Calculated properties

Within HSE06 ΔSCF on r²SCAN+rVV10 geometries, a C atom (in C4F5; bonded to 2 F and C; C-F 1.32 Å, C-C 1.33 Å) of reacted hexafluorobutadiene (split into C4F5 (on O) and F (on Hf)) on aminated m-HfO2(001) surface with bridging NH2 and bridging OH coverages of 3.8 and 3.8 nm⁻², respectively (coverage 0.95 per nm²) (remark: not checked against measurements; the surface is metastable, as it has a lower form; other products may be lower; less sure, as electrons probably drifted into a level that the hole pulls down) is found to have a core-level C 1s binding-energy shift (relative to C bonded to 2 F and C in gaseous C4F6) of -2.09 eV.
A C atom (in C6H16NSi; bonded to H, N and 2 C; one of 2 alike) of the adsorbed product of the step SiH3* → SiH2* + H* (earlier: SiH3(NiPr2) dissociates at its bond to NiPr2) on bare (0001) surface of α-Al2O3 (coverage 0.73 per nm²) was studied in HSE06 ΔSCF on r²SCAN+rVV10 geometries (remark: not checked against measurements; the product may have lower forms), where its core-level C 1s binding-energy shift (relative to C bonded to H, N and 2 C in gaseous SiH3(NiPr2)) equals -1.13 eV.
A C atom (in C4H10AlO; bonded to 3 H and Al) of the adsorbed product of the step AlMe2(OiPr) → AlMe(OiPr)* + Me* on bare β-Si3N4(0001) (coverage 0.67 per nm²) was studied in r²SCAN ΔSCF on r²SCAN+rVV10 geometries (remark: not checked against measurements; the surface is metastable, as it has a lower form; the product may have lower forms), where its core-level C 1s binding-energy shift (relative to C bonded to 3 H and Al in gaseous AlMe2(OiPr)) equals -0.70 eV, its initial-state part of the C 1s shift (relative to C bonded to 3 H and Al in gaseous AlMe2(OiPr)) equals 0.52 eV and its final-state (screening) part of the C 1s shift (relative to C bonded to 3 H and Al in gaseous AlMe2(OiPr)) equals -1.22 eV.
Within HSE06 ΔSCF on r²SCAN+rVV10 geometries, a C atom (in C3H9Si; bonded to 3 H and Si; one of 3 alike) of the adsorbed product of the step O-H* + SiMe3(NMe2) → O-SiMe3* + HNMe2 on silanol-terminated α-quartz SiO2(0001) slab (geminal SiOH: 9.7 nm⁻²) (coverage 0.70 per nm²) (remark: not checked against measurements; the product may have lower forms) is found to have a core-level C 1s binding-energy shift (relative to C bonded to 3 H and Si in gaseous SiMe3(NMe2)) of -0.03 eV.
Within all-electron r²SCAN ΔSCF on r²SCAN+rVV10 geometries, a C atom (bonded to 3 H and O; one of 2 alike) of gaseous dimethyl ether (Me2O) (isolated molecule) is found to have a core-level C 1s binding-energy shift (relative to C bonded to 4 H in gaseous CH4) of 1.38 eV.
Within r²SCAN ΔSCF on r²SCAN+rVV10 geometries, a C atom (bonded to 3 H and C; one of 2 alike) of intact adsorbed AlMe2(OiPr) on bare anatase-phase TiO2 (101) substrate (coverage 0.86 per nm²) (remark: not checked against measurements) is found to have a core-level C 1s binding-energy shift (relative to C bonded to 3 H and C in gaseous AlMe2(OiPr)) of -0.55 eV, an initial-state part of the C 1s shift (relative to C bonded to 3 H and C in gaseous AlMe2(OiPr)) of 0.60 eV and a final-state (screening) part of the C 1s shift (relative to C bonded to 3 H and C in gaseous AlMe2(OiPr)) of -1.15 eV.
Within PBEsol ΔSCF on r²SCAN+rVV10 geometries, a C atom (in C2H6N; bonded to 3 H and N; C-N 1.44 Å) of reacted Zr(NMe2)4 (split into C6H18N3Zr (on O and Zr) and C2H6N (on Zr)) on bare monoclinic ZrO2(-111) (coverage 0.75 per nm²) (remark: not checked against measurements; other products may be lower) is found to have a core-level C 1s binding-energy shift (relative to C bonded to 3 H and N in gaseous Zr(NMe2)4, a mean over 8 such atoms) of -0.80 eV.
Within r²SCAN ΔSCF on HSE06 geometries, a C atom (bonded to 1 H at 1.10 Å and 3 Si at 1.85 to 1.88 Å; bonded to the added H; 2.2 Å into the 4H-SiC from the interface) at a Si vacancy with added 2 H (charge -2; 2.2 Å into the 4H-SiC from the interface) in a stack of 4H-SiC(11-20) with an overlayer of SiO2 (remark: atoms' shifts narrowly missed their lab check; one small model of the interface) is found to have a core-level C 1s binding-energy shift (relative to the mean line inside the 4H-SiC without the defect) of -1.05 eV.
Within PBEsol ΔSCF on r²SCAN+rVV10 geometries, a C atom (bonded to H and 2 C; one of 5 alike) of intact adsorbed PhSH on (2×2)-O_hcp/Ru(0001) at θ_O = 0.25 (coverage 0.99 per nm²) (remark: not checked against measurements; at best metastable, as a reacted form is lower) is found to have a core-level C 1s binding-energy shift (relative to C bonded to H and 2 C in gaseous PhSH, a mean over 5 such atoms, after adding the adsorbate-free surface's work function) of -0.68 eV.
Within RPBE ΔSCF on r²SCAN+rVV10 geometries, a C atom (in CH3; bonded to 3 H, and to Si of the surface) of reacted InMe3 (split into CH3In (on Co and Si), CH3 (on Co and Si) and CH3 (on Si)) on bare CoSi2(111), ending in a Si-Co-Si trilayer (coverage 0.91 per nm²) (remark: not checked against measurements; other products may be lower) is found to have a core-level C 1s binding-energy shift (relative to C bonded to 3 H and In in gaseous InMe3, after adding the adsorbate-free surface's work function) of -0.75 eV.
A C atom (bonded to 3 H and C; one of 2 alike) of intact adsorbed iPrOH on bare Al(111) (coverage 0.91 per nm²) was studied in r²SCAN ΔSCF on r²SCAN+rVV10 geometries (remark: not checked against measurements; the hole is probably overscreened in this small cell; a charge-transfer final state, so the main line may lie higher), where its core-level C 1s binding-energy shift (relative to C bonded to 3 H and C in gaseous iPrOH, a mean over 2 such atoms, after adding the adsorbate-free surface's work function) equals -0.31 eV and its final-state (screening) part of the C 1s shift (relative to C bonded to 3 H and C in gaseous iPrOH, a mean over 2 such atoms, after adding the adsorbate-free surface's work function) equals -1.63 eV.
A C atom (bonded to H, 2 C and Co, and to Ir of the surface) of intact adsorbed CoCp2 on bare Ir(111) (coverage 0.98 per nm²) was studied in PBEsol ΔSCF on r²SCAN+rVV10 geometries (remark: not checked against measurements; partly dissociated, with a bond stretched by over 18%; may be in another magnetic state), where its core-level C 1s binding-energy shift (relative to C bonded to 4 H in gaseous CH4, after adding the adsorbate-free surface's work function) equals -0.98 eV.
Within PBEsol ΔSCF on r²SCAN geometries, Mg on C's site next to Si on C's site in C in Fd-3m (charge 0, atom: C with 3 C at 1.52 to 1.54 Å and 1 Si at 1.82 Å, 1.8 Å from the defect) (remark: such values missed their lab check; one k-point can split like atoms by about 0.3 eV) is found to have a core-level C 1s binding-energy shift (relative to the perfect crystal) of -1.52 eV.
Within r²SCAN ΔSCF on r²SCAN+rVV10 geometries, a C atom (bonded to 3 H and Si; one of 3 alike) of intact adsorbed SiMe3(NMe2) on clean β-Ga2O3(010) slab (coverage 0.73 per nm²) (remark: not checked against measurements; the surface is metastable, as it has a lower form) is found to have a core-level C 1s binding-energy shift (relative to C bonded to 3 H and Si in gaseous SiMe3(NMe2)) of 0.43 eV, an initial-state part of the C 1s shift (relative to C bonded to 3 H and Si in gaseous SiMe3(NMe2)) of 1.59 eV and a final-state (screening) part of the C 1s shift (relative to C bonded to 3 H and Si in gaseous SiMe3(NMe2)) of -1.16 eV.
Within HSE06 ΔSCF on r²SCAN+rVV10 geometries, a C atom (in C2H5; bonded to 3 H and C; one of 2 alike) of the adsorbed product of the step ZnEt* → Zn* + Et* (earlier: ZnEt2 dissociates at its bond to Et) on clean Ge(100)-p(2×2) with buckled dimers (coverage 0.78 per nm²) (remark: not checked against measurements; the product may have lower forms) is found to have a core-level C 1s binding-energy shift (relative to C bonded to 3 H and C in gaseous ZnEt2) of -0.87 eV.
Within PBEsol ΔSCF on r²SCAN+rVV10 geometries, a C atom (in CH3Ga; bonded to 3 H and Ga) of reacted GaMe3 (split into CH3Ga (on Pt) and 2 × CH3 (on Pt)) on bare Pt(111) (coverage 0.94 per nm²) (remark: not checked against measurements; other products may be lower) is found to have a core-level C 1s binding-energy shift (relative to C bonded to 3 H and Ga in gaseous GaMe3, after adding the adsorbate-free surface's work function) of -0.19 eV.
Within RPBE ΔSCF on r²SCAN+rVV10 geometries, a C atom (in CO; bonded to O, and to 3 Cu of the surface; one of 2 alike) of the adsorbed product of the step Co(C5H5)(CO)* → Co(C5H5)* + CO* (earlier: CoCp(CO)2 dissociates at its bond to CO) on bare Cu(111) (coverage 1.14 per nm²) (remark: not checked against measurements; may be in another magnetic state; the product may have lower forms) is found to have a core-level C 1s binding-energy shift (relative to C bonded to O and Co in gaseous CoCp(CO)2, after adding the adsorbate-free surface's work function) of -2.40 eV.
Within r²SCAN ΔSCF on r²SCAN+rVV10 geometries, a C atom (in C6H16NSi; bonded to 3 H and C; one of 4 alike) of reacted SiH3(NiPr2) (split into C6H16NSi (on O) and H (on Zn)) on hydroxylated w-ZnO(0001) with a bridging OH coverage of 5.6 nm⁻² (coverage 0.92 per nm²) (remark: not checked against measurements; the slab has an unscreened polarization field; other products may be lower) is found to have a core-level C 1s binding-energy shift (relative to C bonded to 3 H and C in gaseous SiH3(NiPr2)) of -1.86 eV, an initial-state part of the C 1s shift (relative to C bonded to 3 H and C in gaseous SiH3(NiPr2)) of -0.93 eV and a final-state (screening) part of the C 1s shift (relative to C bonded to 3 H and C in gaseous SiH3(NiPr2)) of -0.93 eV.
A C atom (in C6H6N; bonded to H and 2 C; C-C 1.38 to 1.40 Å; one of 2 alike) of the adsorbed product of the step OH* + aniline → NHPh* + H2O on hydroxylated bixbyite Y2O3(111), with 3.1 bridging OH per nm² (coverage 0.52 per nm²) was studied in PBEsol ΔSCF on r²SCAN+rVV10 geometries (remark: not checked against measurements; the product may have lower forms), where its core-level C 1s binding-energy shift (relative to C bonded to H and 2 C in gaseous aniline, C-C 1.39 to 1.40 Å) equals -1.01 eV.
A C atom (bonded to 3 H and C; one of 3 alike) of intact adsorbed AlEt3 on bare, distorted (100) surface of cubic TaN (coverage 0.65 per nm²) was studied in RPBE ΔSCF on r²SCAN+rVV10 geometries (remark: not checked against measurements; the thin slab distorts; the surface is metastable, as it has a lower form; the slab is probably too thin, so it may be 0.4 eV off), where its core-level C 1s binding-energy shift (relative to C bonded to 3 H and C in gaseous AlEt3, after adding the adsorbate-free surface's work function) equals -1.57 eV.
Within HSE06 ΔSCF on r²SCAN+rVV10 geometries, a C atom (bonded to 3 H and N; one of 4 alike) of intact adsorbed Hf(NEtMe)4 on Si(100)-2×1 surface saturated with H–Si–Si–OH dimers, all oriented the same way within a row (coverage 0.42 per nm²) (remark: not checked against measurements; the surface is metastable, as it has a lower form; at best metastable, as a reacted form is lower) is found to have a core-level C 1s binding-energy shift (relative to C bonded to 3 H and N in gaseous Hf(NEtMe)4, a mean over 4 such atoms) of -1.01 eV.
Cl_C in 4H-SiC (4H polytype, charge +1, on the C site with 4 Si at 1.88 to 1.90 Å, atom: C with 4 Si at 1.82 to 1.91 Å, 3.1 Å from the defect) was studied in PBEsol ΔSCF on r²SCAN geometries (remark: such values missed their lab check; the ground state's spin is unsure), where its core-level C 1s binding-energy shift (relative to the same site in the perfect crystal) equals 0.70 eV and its core-level C 1s binding-energy shift (relative to the mean over C's sites in the perfect crystal) equals 0.67 eV.
A C atom (bonded to H, 2 C and Hf; one of 7 alike) of intact adsorbed Hf(MeCp)2Me(OMe) on clean (110) surface of molybdenum (coverage 0.65 per nm²) was studied in r²SCAN ΔSCF on r²SCAN+rVV10 geometries (remark: not checked against measurements; partly dissociated, with a bond stretched by over 18%; at best metastable, as a reacted form is lower), where its core-level C 1s binding-energy shift (relative to C bonded to H, 2 C and Hf in gaseous Hf(MeCp)2Me(OMe), a weighted mean over 8 such atoms, after adding the adsorbate-free surface's work function) equals -0.41 eV, its initial-state part of the C 1s shift (relative to C bonded to H, 2 C and Hf in gaseous Hf(MeCp)2Me(OMe), a weighted mean over 8 such atoms, after adding the adsorbate-free surface's work function) equals 1.82 eV and its final-state (screening) part of the C 1s shift (relative to C bonded to H, 2 C and Hf in gaseous Hf(MeCp)2Me(OMe), a weighted mean over 8 such atoms, after adding the adsorbate-free surface's work function) equals -2.23 eV.
Within r²SCAN ΔSCF on r²SCAN+rVV10 geometries, a C atom (bonded to 3 H and Al; C-Al 1.95 Å) of intact adsorbed AlMe2Cl on clean GaAs(110) slab (coverage 0.74 per nm²) (remark: not checked against measurements) is found to have a core-level C 1s binding-energy shift (relative to C bonded to 3 H and Al in gaseous AlMe2Cl) of -1.71 eV, an initial-state part of the C 1s shift (relative to C bonded to 3 H and Al in gaseous AlMe2Cl) of -0.26 eV and a final-state (screening) part of the C 1s shift (relative to C bonded to 3 H and Al in gaseous AlMe2Cl) of -1.45 eV.